compound, method, "shortest interfacial C–Rh bond, adsorbate C to surface Rh [Å]", longest C-H bond length in the adsorbate [Å], d_max(C-C) within the adsorbate [Å]
CH2CCHCH adsorbed on Rh(111), rev-vdW-DF2, 1.99, 1.11, 1.44